DFT results

gallium telluride, ultrathin sheet; PBE; EA 3.7 eV